Relaxed structures from a DFT study of Si on P's site at the P core of the 90° Shockley partial in GaP (F-43m)

They can include metastable forms and reference structures, such as a clean host or a free molecule. Learned potentials proposed many of the starting structures, and made any amorphous part.

The defect in the dipole's cell (Ga288P287Si, charge -3), relaxed in r2SCAN:
576
Lattice="18.8726 -18.9398 0.0166 21.1277 18.9398 -0.0294 0 0 15.4207" pbc="T T T"
Ga 21.837 -15.375 0.014
P 21.746 -13.011 0.011
Ga 17.297 -12.224 0.012
P 10.557 -9.856 0.016
P 17.275 -9.856 0.011
P 23.922 -9.833 0.007
Ga 19.506 -9.068 0.012
P 19.547 -6.705 0.015
P 26.166 -6.707 0.01
Ga 8.263 -5.875 0.016
Ga 15.1 -5.9 0.006
Ga 21.779 -5.909 0.015
Ga 28.388 -5.939 0.025
P 28.449 -3.581 0.019
P 8.174 -3.513 0.015
P 15.227 -3.54 0.004
P 21.903 -3.547 0.018
Ga 3.653 -2.752 0.012
Ga 17.5 -2.757 0.014
Ga 24.143 -2.75 0.017
P 17.834 -0.408 0.016
Ga 1.049 0.399 0.014
Ga 20.073 0.398 0.014
P 34.076 2.701 -0.013
P 20.339 2.756 0.009
P 13.809 2.887 -0.001
Ga 29.419 3.485 0.049
Ga 16.003 3.605 0.009
Ga 22.587 3.552 0.011
Ga 36.289 3.552 -0.015
P 16.074 5.946 0.01
P 22.686 5.918 0.006
P 29.424 5.879 0.014
Ga 18.279 6.722 0.004
Ga 24.931 6.697 0.009
Ga 31.674 6.684 -0.009
P 11.665 9.056 -0.002
P 18.296 9.074 0.001
P 24.956 9.069 0
Ga 13.887 9.788 0.012
Ga 20.505 9.869 -0.005
Ga 27.192 9.864 0.005
P 13.871 12.115 0.031
P 20.464 12.229 -0.014
P 27.164 12.236 -0.009
Ga 16.05 12.948 -0.02
Ga 22.677 13.022 -0.014
P 22.567 15.383 -0.025
P 3.299 -0.397 0.068
Ga 7.591 0.395 0.052
Ga 30.69 -2.898 0.153
Ga 13.38 0.589 0.242
P 31.302 -0.602 0.592
Ga 11.158 0.588 1.299
P 33.335 -0.605 1.62
P 11.769 -3.427 1.792
P 10.548 2.833 1.831
P 16.314 -16.177 1.934
Ga 18.526 -15.373 1.94
P 18.424 -13.012 1.938
P 25.039 -12.975 1.918
Ga 13.901 -12.262 1.937
Ga 20.641 -12.22 1.938
P 13.907 -9.869 1.933
P 20.616 -9.859 1.937
P 27.216 -9.85 1.923
Ga 16.15 -9.071 1.94
Ga 22.832 -9.055 1.938
Ga 29.433 -9.113 1.939
Ga 9.438 -9.031 1.95
P 16.196 -6.697 1.946
P 22.87 -6.7 1.94
P 9.448 -6.63 1.938
Ga 18.446 -5.913 1.944
Ga 25.092 -5.908 1.939
Ga 11.707 -5.815 1.876
P 25.199 -3.553 1.943
P 4.823 -3.526 1.947
Ga 33.749 -2.923 1.906
Ga 14.121 -2.698 1.91
Ga 20.833 -2.747 1.947
P 21.156 -0.395 1.937
P 27.713 -0.427 1.928
Ga 23.443 0.393 1.917
Ga 37.758 0.4 1.904
P 4.068 2.768 1.923
P 17.042 2.756 1.934
P 23.704 2.754 1.929
Ga 32.81 3.411 1.911
Ga 25.996 3.503 1.938
Ga 6.237 3.618 1.893
Ga 19.259 3.553 1.937
Ga 12.712 3.673 1.904
P 32.788 5.83 1.909
P 19.361 5.915 1.931
P 26.057 5.89 1.929
P 12.762 5.999 1.93
Ga 14.981 6.714 1.938
Ga 21.584 6.712 1.932
Ga 8.366 6.754 1.88
P 14.987 9.052 1.949
P 21.614 9.078 1.925
P 28.333 9.068 1.933
Ga 17.187 9.848 1.93
Ga 23.84 9.873 1.925
P 17.148 12.199 1.924
P 23.81 12.24 1.917
Ga 19.343 13.004 1.915
Ga 26.038 13.048 1.921
P 19.235 15.36 1.901
Ga 21.422 16.169 1.901
P 21.116 18.531 1.906
P 29.426 -6.783 1.952
Ga 31.647 -6.098 1.986
P 18.577 -3.549 1.951
Ga 27.432 -2.781 1.961
Ga 7.055 -2.68 1.98
P 14.63 -0.383 1.983
Ga 4.446 0.411 1.98
Ga 16.828 0.392 1.962
P 30.474 2.663 2.002
Ga 28.313 6.67 1.957
P 31.621 -3.798 2.068
P 6.733 -0.324 2.102
Ga 29.916 0.336 2.222
P 11.311 -0.348 3.525
Ga 34.243 0.333 3.706
P 12.81 -6.635 3.835
Ga 10.752 -2.641 3.771
P 36.604 -0.413 3.766
Ga 1.071 0.404 3.844
P 34.019 2.705 3.822
P 13.74 2.764 3.819
P 7.279 2.893 3.841
Ga 36.261 3.525 3.822
Ga 9.475 3.665 3.774
P 9.465 6.003 3.8
Ga 31.671 6.66 3.849
P 24.976 9.089 3.847
P 20.457 12.215 3.843
P 27.217 12.294 3.843
Ga 22.667 13.012 3.841
P 22.553 15.371 3.831
Ga 18.117 16.179 3.819
P 19.646 -16.173 3.865
Ga 21.849 -15.371 3.87
P 15.056 -13.039 3.86
P 21.748 -13.012 3.865
Ga 17.287 -12.238 3.863
Ga 23.951 -12.21 3.86
P 10.556 -9.873 3.87
P 17.275 -9.869 3.863
P 23.92 -9.856 3.863
Ga 19.506 -9.074 3.864
Ga 26.13 -9.07 3.856
Ga 12.787 -9.032 3.853
P 19.554 -6.711 3.865
P 26.145 -6.729 3.868
Ga 28.358 -5.97 3.878
Ga 15.077 -5.876 3.87
Ga 21.784 -5.906 3.867
Ga 8.335 -5.77 3.871
P 28.388 -3.642 3.903
P 34.836 -3.614 3.865
P 15.175 -3.505 3.88
P 21.915 -3.549 3.867
P 8.355 -3.356 3.875
Ga 3.631 -2.762 3.864
Ga 17.47 -2.743 3.873
Ga 24.156 -2.747 3.881
P 3.301 -0.402 3.865
P 17.816 -0.395 3.922
P 24.466 -0.4 3.868
Ga 13.522 0.386 3.892
Ga 20.072 0.398 3.877
P 27.08 2.712 3.891
P 20.348 2.757 3.86
Ga 15.952 3.54 3.855
Ga 22.599 3.55 3.857
P 29.425 5.846 3.901
P 16.047 5.899 3.862
P 22.697 5.922 3.853
Ga 18.26 6.692 3.857
Ga 24.942 6.708 3.853
Ga 11.671 6.756 3.854
P 11.665 9.087 3.859
P 18.286 9.05 3.853
Ga 13.888 9.811 3.883
Ga 20.495 9.855 3.852
Ga 27.216 9.902 3.852
P 13.867 12.139 3.909
Ga 16.042 12.975 3.854
Ga 30.573 -2.87 3.972
P 31.008 -0.627 3.968
Ga 26.757 0.335 3.961
Ga 29.398 3.436 3.953
Ga 7.727 0.587 4.101
Ga 9.945 0.582 5.166
Ga 37.723 0.388 5.702
P 10.519 2.827 5.684
Ga 8.372 6.749 5.742
P 21.124 18.542 5.74
P 16.29 -16.184 5.782
Ga 18.511 -15.385 5.789
P 18.416 -13.02 5.792
P 25.04 -12.972 5.799
Ga 13.924 -12.237 5.786
Ga 20.635 -12.226 5.793
P 13.916 -9.854 5.777
P 20.61 -9.864 5.793
P 27.224 -9.848 5.781
Ga 16.158 -9.068 5.787
Ga 22.826 -9.059 5.788
Ga 29.437 -9.089 5.801
Ga 9.436 -9.035 5.795
P 29.433 -6.756 5.81
P 16.203 -6.701 5.784
P 22.863 -6.704 5.795
P 9.446 -6.635 5.795
Ga 18.45 -5.917 5.789
Ga 25.084 -5.91 5.797
Ga 11.703 -5.82 5.781
P 4.801 -3.553 5.783
P 18.578 -3.558 5.787
P 25.192 -3.565 5.81
P 11.755 -3.427 5.78
Ga 20.83 -2.755 5.789
Ga 33.738 -2.799 5.787
Ga 7.018 -2.695 5.783
Ga 14.078 -2.679 5.828
Ga 27.398 -2.707 5.818
P 21.137 -0.403 5.793
P 27.917 -0.447 5.823
P 33.495 -0.447 5.754
Ga 4.294 0.403 5.821
Ga 16.673 0.399 5.841
Ga 23.378 0.4 5.78
P 4.064 2.772 5.785
P 17.022 2.751 5.789
P 23.682 2.761 5.79
Ga 19.253 3.54 5.783
Ga 25.96 3.541 5.798
Ga 32.874 3.481 5.791
Ga 6.241 3.62 5.79
Ga 12.722 3.58 5.753
P 12.751 5.934 5.766
P 19.358 5.907 5.784
P 26.041 5.917 5.788
P 32.824 5.874 5.776
Ga 14.965 6.691 5.789
Ga 21.584 6.702 5.781
Ga 28.297 6.691 5.804
P 14.982 9.035 5.803
P 21.612 9.068 5.777
P 28.327 9.081 5.784
Ga 17.186 9.832 5.78
Ga 23.839 9.859 5.775
P 17.153 12.182 5.772
P 23.803 12.225 5.767
Ga 19.342 13.009 5.768
Ga 26.028 13.028 5.765
P 19.233 15.37 5.752
Ga 21.424 16.178 5.757
Ga 31.641 -6.012 5.851
P 31.61 -3.685 5.906
P 6.481 -0.38 5.857
P 14.377 -0.327 5.948
P 30.636 2.643 5.884
Ga 31.169 0.293 6.073
P 9.793 -0.371 7.374
Ga 10.399 -2.665 7.618
Ga 26.682 0.336 7.603
Ga 34.569 0.368 7.608
Ga 9.492 3.634 7.628
P 19.637 -16.175 7.719
Ga 21.839 -15.375 7.723
P 15.066 -13.015 7.718
P 21.747 -13.011 7.72
Ga 17.295 -12.224 7.721
Ga 23.943 -12.182 7.715
P 10.551 -9.865 7.725
P 17.272 -9.857 7.72
P 23.922 -9.834 7.717
Ga 12.792 -9.058 7.707
Ga 19.503 -9.07 7.72
Ga 26.139 -9.056 7.708
P 12.836 -6.676 7.688
P 19.541 -6.709 7.723
P 26.162 -6.71 7.722
Ga 8.263 -5.876 7.724
Ga 15.096 -5.904 7.714
Ga 21.771 -5.912 7.721
Ga 28.38 -5.94 7.738
P 21.886 -3.554 7.726
P 28.431 -3.593 7.744
P 34.839 -3.649 7.693
P 8.174 -3.513 7.723
P 15.222 -3.543 7.711
Ga 3.655 -2.752 7.721
Ga 17.495 -2.76 7.718
Ga 24.118 -2.749 7.717
P 17.822 -0.412 7.718
P 24.404 -0.4 7.716
P 36.774 -0.423 7.686
Ga 1.058 0.399 7.725
Ga 20.056 0.398 7.706
P 27.061 2.71 7.714
P 34.072 2.709 7.711
P 7.331 2.78 7.696
P 20.335 2.755 7.716
P 13.811 2.886 7.707
Ga 16.005 3.603 7.716
Ga 22.584 3.551 7.716
Ga 36.287 3.557 7.693
P 29.415 5.849 7.722
P 16.075 5.944 7.717
P 22.685 5.918 7.714
P 9.461 5.974 7.663
Ga 11.673 6.722 7.69
Ga 18.281 6.719 7.712
Ga 24.928 6.7 7.718
Ga 31.66 6.67 7.699
P 11.667 9.057 7.698
P 18.298 9.071 7.71
P 24.955 9.071 7.709
Ga 13.88 9.815 7.728
Ga 20.507 9.866 7.704
Ga 27.193 9.862 7.714
P 20.466 12.226 7.695
P 27.164 12.235 7.7
Ga 16.048 12.95 7.697
Ga 22.678 13.02 7.695
P 22.57 15.381 7.684
Ga 18.124 16.149 7.689
P 3.306 -0.397 7.779
Ga 7.592 0.396 7.76
Ga 29.378 3.438 7.76
P 13.856 12.152 7.758
Ga 30.65 -2.892 7.901
Ga 13.383 0.588 7.949
P 31.199 -0.595 8.387
Ga 11.16 0.588 9.008
P 33.28 -0.602 9.324
P 11.769 -3.427 9.501
P 10.549 2.833 9.539
P 16.321 -16.171 9.64
Ga 18.533 -15.371 9.648
P 18.425 -13.011 9.646
P 25.039 -12.978 9.627
Ga 13.9 -12.257 9.646
Ga 20.641 -12.222 9.647
P 13.904 -9.867 9.642
P 20.611 -9.862 9.646
P 27.217 -9.858 9.63
Ga 16.148 -9.071 9.649
Ga 22.826 -9.062 9.647
Ga 29.44 -9.131 9.641
P 29.43 -6.807 9.65
P 22.857 -6.708 9.648
P 9.448 -6.63 9.647
Ga 25.077 -5.923 9.647
Ga 11.707 -5.816 9.584
P 25.166 -3.569 9.645
Ga 33.729 -2.918 9.619
Ga 14.121 -2.699 9.619
P 27.642 -0.44 9.587
Ga 23.331 0.407 9.627
Ga 37.785 0.409 9.612
P 4.069 2.766 9.633
P 17.041 2.753 9.643
P 23.682 2.76 9.647
Ga 32.806 3.428 9.622
Ga 19.258 3.55 9.647
Ga 25.976 3.521 9.649
Ga 6.237 3.615 9.602
Ga 12.713 3.672 9.613
P 32.785 5.84 9.621
P 19.362 5.913 9.641
P 26.047 5.902 9.647
P 12.762 5.999 9.637
Ga 8.366 6.748 9.588
Ga 14.981 6.713 9.644
Ga 21.584 6.711 9.641
P 21.615 9.077 9.634
P 28.332 9.064 9.641
Ga 17.189 9.843 9.639
Ga 23.841 9.873 9.635
P 17.153 12.192 9.633
P 23.812 12.24 9.626
Ga 19.347 13 9.626
Ga 26.04 13.047 9.63
P 19.244 15.356 9.612
Ga 21.43 16.167 9.612
P 21.133 18.53 9.621
Ga 9.436 -9.031 9.656
P 16.19 -6.698 9.655
Ga 31.631 -6.057 9.727
Ga 18.439 -5.916 9.652
P 18.561 -3.553 9.66
P 4.826 -3.526 9.656
Ga 20.811 -2.752 9.651
Ga 27.388 -2.796 9.667
Ga 7.057 -2.681 9.69
P 14.63 -0.384 9.693
P 21.082 -0.396 9.656
Ga 4.451 0.41 9.691
Ga 16.829 0.39 9.671
P 30.476 2.662 9.718
Ga 28.31 6.663 9.661
P 14.988 9.051 9.652
P 31.581 -3.741 9.844
P 6.737 -0.324 9.812
Ga 29.843 0.351 10.075
P 11.312 -0.348 11.236
Ga 34.289 0.372 11.379
P 12.81 -6.632 11.546
Ga 10.754 -2.641 11.482
P 36.608 -0.413 11.455
Ga 26.597 0.353 11.503
P 34.039 2.732 11.524
P 13.74 2.764 11.53
Ga 36.281 3.542 11.526
Ga 9.475 3.662 11.484
P 9.465 5.999 11.51
P 22.559 15.37 11.542
Ga 18.119 16.171 11.522
P 19.647 -16.175 11.575
Ga 21.849 -15.376 11.58
P 15.062 -13.026 11.568
P 21.742 -13.02 11.575
Ga 17.293 -12.232 11.572
Ga 23.945 -12.226 11.57
P 10.555 -9.864 11.579
P 17.274 -9.865 11.572
P 23.904 -9.877 11.572
Ga 19.505 -9.076 11.573
Ga 26.113 -9.108 11.564
Ga 12.788 -9.028 11.563
P 26.111 -6.777 11.573
P 19.545 -6.714 11.575
Ga 28.33 -6.077 11.575
Ga 15.077 -5.875 11.581
Ga 21.773 -5.914 11.574
Ga 8.336 -5.77 11.581
P 28.329 -3.775 11.57
P 21.888 -3.556 11.575
P 34.84 -3.62 11.562
P 15.173 -3.505 11.592
P 8.356 -3.355 11.585
Ga 3.636 -2.763 11.574
Ga 24.12 -2.763 11.571
Ga 17.466 -2.744 11.588
P 3.31 -0.403 11.576
P 17.801 -0.395 11.645
P 24.365 -0.406 11.559
Ga 1.083 0.404 11.556
Ga 13.523 0.386 11.604
Ga 20.05 0.401 11.609
P 27.075 2.705 11.593
P 20.34 2.759 11.577
P 7.278 2.891 11.552
Ga 15.952 3.536 11.565
Ga 22.587 3.557 11.572
P 16.048 5.895 11.568
P 22.693 5.927 11.569
P 29.422 5.852 11.613
Ga 11.671 6.749 11.564
Ga 18.26 6.689 11.568
Ga 24.937 6.716 11.568
Ga 31.67 6.672 11.558
P 18.288 9.046 11.563
P 11.665 9.079 11.57
P 24.974 9.094 11.561
Ga 13.889 9.799 11.586
Ga 20.497 9.852 11.562
Ga 27.217 9.903 11.561
P 13.873 12.126 11.613
P 20.461 12.212 11.553
P 27.218 12.294 11.553
Ga 16.046 12.966 11.561
Ga 22.671 13.01 11.552
Ga 29.419 3.444 11.67
Ga 30.451 -2.881 11.756
Ga 7.728 0.585 11.812
Si 29.883 -0.605 12.303
Ga 9.945 0.581 12.878
P 27.777 -0.592 13.29
P 33.478 -0.46 13.365
Ga 37.723 0.394 13.404
P 10.518 2.826 13.395
P 21.123 18.541 13.441
P 16.293 -16.18 13.489
Ga 18.515 -15.385 13.499
P 18.415 -13.021 13.502
P 25.037 -12.977 13.511
Ga 13.942 -12.214 13.497
Ga 20.633 -12.231 13.504
P 20.603 -9.87 13.504
P 27.22 -9.858 13.492
P 13.925 -9.838 13.488
Ga 16.165 -9.059 13.499
Ga 22.818 -9.073 13.499
Ga 29.437 -9.108 13.517
Ga 9.437 -9.03 13.507
P 29.432 -6.779 13.521
P 16.207 -6.694 13.496
P 22.845 -6.721 13.504
P 9.447 -6.632 13.507
Ga 25.064 -5.953 13.503
Ga 18.453 -5.914 13.503
Ga 11.704 -5.817 13.492
P 4.802 -3.553 13.495
P 18.58 -3.555 13.503
P 25.134 -3.607 13.507
P 11.756 -3.426 13.492
Ga 27.347 -2.893 13.478
Ga 20.832 -2.753 13.508
Ga 33.725 -2.826 13.473
Ga 7.019 -2.696 13.495
Ga 14.079 -2.678 13.542
P 21.142 -0.401 13.517
Ga 4.296 0.402 13.535
Ga 23.381 0.408 13.509
P 4.062 2.77 13.497
P 17.019 2.753 13.503
P 23.682 2.766 13.503
Ga 19.249 3.542 13.501
Ga 25.959 3.539 13.494
Ga 32.916 3.538 13.499
Ga 6.24 3.617 13.502
Ga 12.721 3.579 13.465
P 12.75 5.933 13.479
P 19.356 5.908 13.498
P 26.043 5.915 13.498
P 32.845 5.914 13.481
Ga 8.371 6.741 13.454
Ga 14.966 6.682 13.496
Ga 21.581 6.704 13.496
Ga 28.297 6.7 13.513
P 14.986 9.023 13.505
P 21.611 9.069 13.49
P 28.326 9.087 13.495
Ga 17.187 9.828 13.488
Ga 23.838 9.861 13.489
P 17.157 12.178 13.478
P 23.804 12.227 13.48
Ga 19.345 13.007 13.475
Ga 26.029 13.027 13.476
P 19.237 15.369 13.455
Ga 21.428 16.177 13.464
Ga 31.647 -6.051 13.555
P 31.611 -3.731 13.593
P 6.483 -0.38 13.57
Ga 16.671 0.4 13.564
P 30.698 2.712 13.61
P 14.375 -0.325 13.664
Ga 31.311 0.377 13.854
P 9.793 -0.371 15.086
Ga 10.399 -2.665 15.331
Ga 34.544 0.346 15.272
Ga 26.845 0.363 15.333
Ga 9.491 3.633 15.34
P 19.634 -16.175 15.431
P 15.068 -13.017 15.429
Ga 23.943 -12.182 15.426
Ga 12.798 -9.051 15.421
Ga 26.14 -9.056 15.419
P 12.84 -6.671 15.4
P 34.842 -3.648 15.387
P 24.526 -0.402 15.383
P 36.761 -0.425 15.372
P 27.11 2.728 15.396
P 7.33 2.78 15.408
P 9.459 5.973 15.377
Ga 11.67 6.721 15.406
Ga 18.126 16.148 15.388
